Computed values

- S3O8 (Cm, no. 8): r2SCAN+rVV10 crystallographic density Dx 2.25 g/cm3, decomposition energy ΔEd (compound minus competing phases) 44 meV atom⁻¹, atomisation energy per atom 4.00 eV atom⁻¹